Calculated properties

| Formula | Space group | Case | Functional | Remark | Electron effective mass [m_e] |
|---|---|---|---|---|---|
| zirconium molybdate | P-3m1 | - | TM | - | 0.85 |
| silver tantalate | Pm-3m | - | PBEsol | - | 0.32 |
| PbGe2Br6 | C2/m | - | PBEsol | doubtful: it relaxed to a cell whose proportions differ from the given one's by over 8% | 0.60 |
| MgZn4Se2Te3 | R3m | - | PBEsol+D3 | - | 0.11 |
| ordered MgSe0.5S0.5 | P-4m2 | - | PBEsol+D3(BJ) | - | 0.25 |
| C8H26Al2N4 | P-1 | - | rVV10 | doubtful: the cell isn't fully relaxed | 1.15 |
| CsGeTaS5 | P-1 | - | r2SCAN | doubtful | 0.53 |
| monoclinic hafnium oxide | - | +3% shear strain between [010] and [001] | HSE06 | - | 1.37 |
| Mg3PbSe2Te2 | Fmm2 | - | HISS | - | 0.51 |
| cesium platinum iodide | Fm-3m | - | r2SCAN | - | 0.41 |
| powellite (calcium molybdate) | - | +2.25% shear strain between [110] and [001] | PBEsol | - | 2.68 |
| NaAg3HfS4 | P-43m | - | PBEsol | - | 0.30 |